We ran r2SCAN+D3(BJ) on monoclinic In₂TeS₄ [C2/m] ((001) plane strained biaxially by -0.75%) and found that its strain energy per atom is 0.442 meV/atom and its mean in-plane stress σ∥ (positive = tensile) is -0.370 GPa.
When tetragonal Pd₆Au₂Mg₃Cd [I4mm] is calculated with r²SCAN, the formation energy from the elements is -0.51 eV/atom.
We ran rVV10 on monoclinic InAlTe₂ [Cm] and found that its electron effective mass is 0.28 m_e.
We ran GGA-PBEsol on trigonal VInBiF₆ [P3] and found that its magnetic moment per atom is 0.33 μ_B/atom.
When VS2 [R-3m] (+1.6% biaxial strain in the (0001) plane, other dimensions held) is calculated with PBEsol+SOC, the magnetic moment per atom is 0.14 μ_B/atom.
We ran rMS-RPBEl on tetragonal CuAgMnSbS₄ [I4̄] and found that its magnetic moment per atom is 0.51 μ_B/atom.
When In4AuSb5 [I-4] (on the lattice of In4GaSb5) is calculated with r²SCAN, the density of states N(E) averaged over approximately EF ± 0.2 eV is 0.467 states/eV per atom.
We ran QSGW on tetragonal AlB₂N₃ [I4̄m2] (external pressure of 12 GPa) and found that its calculated band-gap energy is 5.39 eV.